Task: estimate the r²SCAN+rVV10//rev-vdW-DF2 result for Ru(EtCp)(dmpd) adsorbed on Ru(10-15) precovered with 5.9 O per nm² (1.69 nm² cell, dmpd: 2,4-dimethylpentadienyl) (remark: the same calculation in rev-vdW-DF2 missed its lab check on clean surfaces; the layer rearranges into a higher form than its reference, and a lower one may exist; the search may have missed a lower arrangement of the layer).
Answer: adsorption energy, with more negative values meaning stronger binding -3.48 eV and change in adsorption energy relative to the clean surface (positive = weaker binding) 1.22 eV